Simulation summary

Ga4AlP2Sb3 (R3m)
functional: PBEsol
ΔH_f: -0.15 eV per atom

niobium iron rhodium carbide (Nb5FeRh10C4) (P4/m)
functional: PBE
ΔH_f: 0.06 eV per atom

rubidium tantalum chloride (Rb2TaCl6) (Fm-3m)
functional: PET-OMat-S (machine-learned potential)
ΔH_f: -1.82 eV per atom
measured: Rb2TaCl6 (phase not stated): formation enthalpy = -1669 kJ/mol (single crystal, 298 K)

intermetallic Ru7Rh3 (P3m1)
functional: PBEsol
ΔH_f: 0.00 eV per atom

CaTiO3 (R3m)
functional: PBEsol
ΔH_f: -3.21 eV per atom
measured: CaTiO3 (Pnma): formation enthalpy = -1658.5 kJ/mol, or -3.4379 eV/atom (298 K)

VGe2Bi (R3m)
functional: rev-vdW-DF2
ΔH_f: 0.27 eV per atom

intermetallic HoMo3Ni9 (Imm2)
functional: PBE
ΔH_f: -0.16 eV per atom

ScAgOS (I-4m2)
functional: PBE
ΔH_f: -1.39 eV per atom

hafnium rhenium selenide (HfReSe4) (P2/m)
functional: LDA
remark: doubtful: it includes the strain energy of another functional's geometry
ΔH_f: -0.66 eV per atom

CuZn2AlS4 (I-42m)
functional: PW91
remark: doubtful: it includes the strain energy of another functional's geometry
ΔH_f: -0.83 eV per atom

vanadium tantalum niobium oxide (VTaNbO6) (C2/m)
functional: PBEsol
ΔH_f: -2.63 eV per atom

Rb2Ag2SiGeO6 (C2)
functional: MACE-MPA-0+D3(BJ) (machine-learned potential)
ΔH_f: -1.68 eV per atom

molybdenum rhenium sulfide (MoReS4) (P-6m2)
functional: rev-vdW-DF2
ΔH_f: -0.71 eV per atom

lutetium yttrium scandium oxide (Lu2YSc3O9) (P3m1)
functional: r²SCAN
ΔH_f: -3.78 eV per atom

lead mercury zinc selenide (Pb6HgZnSe8) (P2/m)
functional: optB88-vdW
ΔH_f: -0.52 eV per atom

In6P5As (Pmm2)
functional: PBE
ΔH_f: -0.23 eV per atom

barium tin ruthenium oxide (Ba2SnRuO6) (Fm-3m)
functional: r²SCAN
ΔH_f: -2.19 eV per atom

niobium boride (Nb5B6) (Cmmm)
functional: SevenNet-0 (machine-learned potential)
ΔH_f: -0.80 eV per atom

Li3VO4 (Pmn21)
functional: r²SCAN
remark: doubtful: it includes the strain energy of another functional's geometry
ΔH_f: -2.60 eV per atom

CrFeCo4Ge2 (R-3m)
functional: PBEsol
ΔH_f: -0.18 eV per atom

copper tin arsenide (Cu4SnAs4) (P-43m)
functional: PET-MAD-S 1.6 (machine-learned potential)
ΔH_f: 0.16 eV per atom

intermetallic Ti5Sn3 (P6_3/mcm)
functional: PW91
ΔH_f: -0.32 eV per atom

Hg3SeTe2 (C222_1)
functional: LDA
remark: doubtful: it includes the strain energy of another functional's geometry
ΔH_f: -0.16 eV per atom

GaAlSeS (P3m1)
functional: PBEsol
remark: doubtful: it includes the strain energy of another functional's geometry
ΔH_f: -0.68 eV per atom

W2Mo2GeSi7 (P4mm)
functional: rev-vdW-DF2
ΔH_f: -0.26 eV per atom

CrMoN2 (Pmm2)
functional: RPBE
ΔH_f: -0.39 eV per atom

Ga2Al2SbPAs2 (Aem2)
functional: LDA
remark: doubtful: it includes the strain energy of another functional's geometry
ΔH_f: -0.32 eV per atom

Al2SiO5 (Cmcm)
functional: PBEsol
ΔH_f: -2.95 eV per atom
measured: Al2SiO5 (sillimanite, Pnma): formation enthalpy = -2587.8 kJ/mol, or -3.3525 eV/atom (298 K, adjusted within uncertainties for consistency among polymorphs, calorimetry and phase equilibria)

lithium magnesium antimonide (LiMgSb) (P4/nmm)
functional: r²SCAN
ΔH_f: -0.60 eV per atom

Nb2WGe6 (C222)
functional: r²SCAN
remark: doubtful: it includes the strain energy of another functional's geometry
ΔH_f: -0.17 eV per atom

Sn5C3Ge2 (Imm2)
functional: PBE
ΔH_f: 0.62 eV per atom

scandium indium aluminum nitride (ScInAl2N4) (P2/m)
functional: PBE
remark: doubtful: it includes the strain energy of another functional's geometry
ΔH_f: -0.86 eV per atom